## Ti4Co (I4/m)
HSEsol results
density of states within about 0.4 eV of the Fermi level: 0.817 states/eV per atom